{"compound": "AlN", "system": "vanadium-on-Al substitution, charge +1, spin 1/2, about Cs symmetry, nucleus: Al with 4 N at 1.87 to 1.92 Å, 3.14 Å from the atom with the most spin, mean of 2 alike", "method": "HSE06 hybrid DFT", "remark": "sensitive to the k-mesh; the isotropic part lacks core polarization", "principal ²⁷Al hyperfine coupling of smallest magnitude [MHz]": 9.55, "intermediate-magnitude principal component of A(²⁷Al) [MHz]": 9.96, "principal ²⁷Al hyperfine coupling of largest magnitude [MHz]": 13.2}